DFT results

Ti2CN (I4_1/amd, no. 141), V_C–B complex, B adjacent to 6 Ti by r2SCAN+rVV10 on rescaled r2SCAN geometries (remark: not checked against measurements; the lone vacancy reconstructs, with one N atom moved from its own site to a site of C) → binding energy of interstitial B to the vacancy (positive if they attract, without zero-point energy) 4.08 eV, binding energy of interstitial B to the vacancy (positive if they attract, with zero-point energy from r2SCAN) 4.10 eV